Simulation summary

transition-state theory on r2SCAN+rVV10 run on β-Si3N4(0001) with 6.0 Si-H and 6.0 NH per nm², tricarbonyl(2,3-dimethylbutadiene)ruthenium adsorbed, 1.50 nm² cell, gas at 10 Pa (remark: not checked against measurements) finished: log10(equilibrium coverage) of the molecularly adsorbed species at 250 °C, as a fraction of sites and with reactions neglected = -8.9
transition-state theory on r2SCAN+rVV10 run on amorphous WO₃ with an OH density of 4.1 nm⁻², as a model of native W oxide, H2 adsorbed on a full inhibitor layer of ethanol (bound by EtOH + OH* → C2H5O* + H2O; 3.4 per nm²), 1.46 nm² cell, gas at 10 Pa (remark: this method missed its lab check on layers' densities and losses; one patch of a glass that a learned potential made) finished: log10(equilibrium coverage) of the molecularly adsorbed species at 250 °C, as a fraction of sites and with reactions neglected = -7.4
transition-state theory on rev-vdW-DF2//r2SCAN+rVV10 run on Mo(110), with half a layer of O in threefold hollows (2×1), bis(ethylcyclopentadienyl)ruthenium adsorbed, 1.12 nm² cell, gas at 10 Pa (remark: not checked against measurements) finished: log10(equilibrium coverage) of the molecularly adsorbed species at 250 °C, as a fraction of sites and with reactions neglected = -5.2
transition-state theory on optB88-vdW//r2SCAN+rVV10 run on clean TiN (100) facet, Mo(CO)6 adsorbed on a full inhibitor layer of aniline (bound by aniline → C6H6N* + ½ H2; 4.5 per nm²), 1.78 nm² cell, gas at 10 Pa (remark: not checked against measurements; with estimated vibrations) finished: log10(equilibrium coverage) of the molecularly adsorbed species at 250 °C, as a fraction of sites and with reactions neglected = -9.3
transition-state theory on HSE06-D3(BJ)//r2SCAN+rVV10 run on amorphous HfO2 with 6.7 OH per nm², MoCl5 adsorbed on a full inhibitor layer of trimethoxy(propyl)silane (bound by Si(nPr)(OMe)3 + H* → SiC5H13O2* + CH4O; 2.5 per nm²), 1.19 nm² cell, gas at 10 Pa (remark: not checked against measurements; its electronic state is in doubt; one patch of a glass that a learned potential made; with estimated vibrations) finished: log10(equilibrium coverage) of the molecularly adsorbed species at 400 °C, as a fraction of sites and with reactions neglected = -9.2
transition-state theory on optB88-vdW//r2SCAN+rVV10 run on bare W(110), bis(ethylcyclopentadienyl)ruthenium adsorbed on a full inhibitor layer of butanethiol (bound by BuSH → C4H9S* + ½ H2; 6.1 per nm²), less one molecule per cell,, 1.48 nm² cell, gas at 10 Pa (remark: not checked against measurements; the reference layer relaxed to a lower form; with estimated vibrations) finished: log10(equilibrium coverage) of the molecularly adsorbed species at 250 °C, as a fraction of sites and with reactions neglected = -7.6
transition-state theory on optB88-vdW//r2SCAN+rVV10 run on bare Ru(0001) slab, bis(cyclopentadienyl)dimethylhafnium adsorbed on a full inhibitor layer of butanethiol (bound by BuSH → C4H9S* + ½ H2; 5.7 per nm²), less one molecule per cell,, 1.57 nm² cell, gas at 10 Pa (remark: not checked against measurements; with estimated vibrations) finished: log10(equilibrium coverage) of the molecularly adsorbed species at 250 °C, as a fraction of sites and with reactions neglected = -6.2
transition-state theory on ωB97M-V//r2SCAN+rVV10 run on amorphous SiO₂ surface with an OH density of 4.1 nm⁻², HfCl4 adsorbed on a full inhibitor layer of bis(dimethylamino)dimethylsilane (bound by SiMe2(NMe2)2 + H* → SiC4H12N* + C2H7N; 2.1 per nm²), 1.45 nm² cell, gas at 10 Pa (remark: not checked against measurements; one patch of a glass that a learned potential made; the slab has a lower form; with estimated vibrations) finished: log10(equilibrium coverage) of the molecularly adsorbed species at 250 °C, as a fraction of sites and with reactions neglected = -0.7
transition-state theory on optB88-vdW//r2SCAN+rVV10 run on clean NiSi(010) facet (space group No. 62 in the Pnma setting, shortest lattice vector b), MoF6 adsorbed, 1.13 nm² cell, gas at 10 Pa (remark: not checked against measurements; a lower, reacted state exists; the adsorbed molecule has a nearly broken bond; the slab has a lower form) finished: log10(equilibrium coverage) of the molecularly adsorbed species at 250 °C, as a fraction of sites and with reactions neglected = 0.0
transition-state theory on optB88-vdW//r2SCAN+rVV10 run on Si₀.₅Ge₀.₅(100) with Si–Ge dimers each carrying OH on the Si and H on the Ge, the OH alternating sides along the row, MoOCl4 adsorbed, 1.22 nm² cell, gas at 10 Pa (remark: not checked against measurements; an electron probably moves on adsorption; one random arrangement of the alloy) finished: log10(equilibrium coverage) of the molecularly adsorbed species at 250 °C, as a fraction of sites and with reactions neglected = 0.0
transition-state theory on optB88-vdW//r2SCAN+rVV10 run on amorphous Ta₂O₅ surface with an OH density of 4.7 nm⁻², (1,3-cyclohexadiene)(p-cymene)ruthenium adsorbed, 1.27 nm² cell, gas at 10 Pa (remark: not checked against measurements; one patch of a glass that a learned potential made; the slab has a lower form) finished: log10(equilibrium coverage) of the molecularly adsorbed species at 250 °C, as a fraction of sites and with reactions neglected = -0.6
transition-state theory on r2SCAN+rVV10 run on bare Co(0001), bis(cyclopentadienyl)cobalt adsorbed on a full inhibitor layer of butanethiol (bound by BuSH → C4H9S* + ½ H2; 6.1 per nm²), 1.47 nm² cell, gas at 10 Pa (remark: not checked against measurements; with estimated vibrations) finished: log10(equilibrium coverage) of the molecularly adsorbed species at 250 °C, as a fraction of sites and with reactions neglected = -10.0
transition-state theory on rev-vdW-DF2//r2SCAN+rVV10 run on bare Ir(111) slab, HfCl4 adsorbed on a full inhibitor layer of aniline (bound by aniline → aniline*; 1.3 per nm²), less one molecule per cell,, 1.59 nm² cell, gas at 10 Pa (remark: not checked against measurements; a better pose may have been missed; with estimated vibrations) finished: log10(equilibrium coverage) of the molecularly adsorbed species at 250 °C, as a fraction of sites and with reactions neglected = 0.0
transition-state theory on optB88-vdW//r2SCAN+rVV10 run on (0001) facet of wurtzite-type ZnO bearing 5.6 bridging hydroxyl (OH) groups per square nanometer, Mo(CO)6 adsorbed, 1.08 nm² cell, gas at 10 Pa (remark: not checked against measurements; the polar slab has an unscreened field) finished: log10(equilibrium coverage) of the molecularly adsorbed species at 250 °C, as a fraction of sites and with reactions neglected = -8.3
transition-state theory on r2SCAN+rVV10 run on OH-terminated disordered RuO₂ layer on Ru(0001) at 3.8 OH/nm², modelling native ruthenium oxide, tetrakis(dimethylamido)hafnium adsorbed on a full inhibitor layer of butanethiol (bound by BuSH + OH* → C4H9S* + H2O; 3.8 per nm²), 1.57 nm² cell, gas at 10 Pa (remark: not checked against measurements; its electronic state is in doubt; one patch of a glass that a learned potential made; with estimated vibrations) finished: log10(equilibrium coverage) of the molecularly adsorbed species at 250 °C, as a fraction of sites and with reactions neglected = -5.0
transition-state theory on r2SCAN+rVV10 run on Cu2O(100) with 5.6 bridging OH per nm² (a model of copper's native oxide), carrying the product of O-H* + Mo(NMe2)4 → O-Mo(NMe2)3* + HNMe2, H2 adsorbed, 1.43 nm² cell, gas at 10 Pa (remark: not checked against measurements) finished: log10(equilibrium coverage) of the molecularly adsorbed species at 250 °C, as a fraction of sites and with reactions neglected = -8.4
transition-state theory on rev-vdW-DF2//r2SCAN+rVV10 run on bare Cu(100) slab, tricarbonyl(trimethylenemethane)ruthenium adsorbed, 1.01 nm² cell, gas at 10 Pa (remark: this method missed its lab check on desorption; the adsorbed molecule has a nearly broken bond) finished: log10(equilibrium coverage) of the molecularly adsorbed species at 250 °C, as a fraction of sites and with reactions neglected = -0.5
transition-state theory on rev-vdW-DF2//r2SCAN+rVV10 run on uncovered WC(0001) terminated by W, HfCl4 adsorbed on a full inhibitor layer of (dimethylamino)trimethylsilane (bound by SiMe3(NMe2) → SiC4H12N* + CH3*; 1.1 per nm²), 0.88 nm² cell, gas at 10 Pa (remark: not checked against measurements; with estimated vibrations) finished: log10(equilibrium coverage) of the molecularly adsorbed species at 250 °C, as a fraction of sites and with reactions neglected = 0.0
transition-state theory on optB88-vdW//r2SCAN+rVV10 run on bare Rh(111) slab, MoCl5 adsorbed on a full inhibitor layer of (dimethylamino)trimethylsilane (bound by SiMe3(NMe2) → SiC5H14N* + ½ H2; 2.0 per nm²), less one molecule per cell,, 0.99 nm² cell, gas at 10 Pa (remark: not checked against measurements; its electronic state is in doubt; r2SCAN+rVV10's magnetism here may be an artefact; with estimated vibrations) finished: log10(equilibrium coverage) of the molecularly adsorbed species at 400 °C, as a fraction of sites and with reactions neglected = 0.0
transition-state theory on HSE06-D3(BJ)//r2SCAN+rVV10 run on m-ZrO₂(1̄11), hydroxylated with 4.5 μ2-OH per nm², bearing the product of O-H* + MoOF₄ → O-MoOF₃* + HF, H2 adsorbed, 1.33 nm² cell, gas at 10 Pa (remark: not checked against measurements; includes a rearrangement of the surface) finished: log10(equilibrium coverage) of the molecularly adsorbed species at 250 °C, as a fraction of sites and with reactions neglected = -8.7
transition-state theory on optB88-vdW//r2SCAN+rVV10 run on (OH + H)/Si(100)-(2×1) (1 OH and 1 H per dimer, all OH on the same side of the row), HfCl4 adsorbed on a full inhibitor layer of (dimethylamino)trimethylsilane (bound by SiMe3(NMe2) + H* → SiC3H9* + C2H7N; 3.4 per nm²), 1.18 nm² cell, gas at 10 Pa (remark: not checked against measurements; with estimated vibrations) finished: log10(equilibrium coverage) of the molecularly adsorbed species at 250 °C, as a fraction of sites and with reactions neglected = -9.3
transition-state theory on r2SCAN+rVV10 run on a-MoO₃ surface (4.1 OH nm⁻²) representing the native oxide of molybdenum, tricarbonyl(trimethylenemethane)ruthenium adsorbed on a full inhibitor layer of butanethiol (bound by BuSH + OH* → C4H9S* + H2O; 4.1 per nm²), 1.46 nm² cell, gas at 10 Pa (remark: not checked against measurements; one patch of a glass that a learned potential made; with estimated vibrations) finished: log10(equilibrium coverage) of the molecularly adsorbed species at 250 °C, as a fraction of sites and with reactions neglected = -7.3
transition-state theory on r2SCAN+rVV10 run on bare Pt(111) slab, H2O adsorbed on a full inhibitor layer of 3-hexyne (bound by hexyne → C6H9* + ½ H2; 3.0 per nm²), 1.67 nm² cell, gas at 10 Pa (remark: this method missed its lab check on layers' densities and losses) finished: log10(equilibrium coverage) of the molecularly adsorbed species at 250 °C, as a fraction of sites and with reactions neglected = -7.2
transition-state theory on r2SCAN+rVV10 run on pristine cubic TaN(100), distorted, bis(dimethylamino)dimethylsilane adsorbed, 1.54 nm² cell, gas at 10 Pa (remark: not checked against measurements; a structure isn't fully relaxed; the ideal slab's distortion is peculiar to this cell) finished: log10(equilibrium coverage) of the molecularly adsorbed species at 250 °C, as a fraction of sites and with reactions neglected = 0.0
transition-state theory on rev-vdW-DF2//r2SCAN+rVV10 run on amorphous InGaZnO4 with 6.9 OH per nm², tricarbonyl(trimethylenemethane)ruthenium adsorbed on a full inhibitor layer of aniline (bound by aniline + OH* → C6H6N* + H2O; 4.3 per nm²), 1.16 nm² cell, gas at 10 Pa (remark: not checked against measurements; one patch of a glass that a learned potential made; the slab has a lower form; with estimated vibrations) finished: log10(equilibrium coverage) of the molecularly adsorbed species at 250 °C, as a fraction of sites and with reactions neglected = -10.1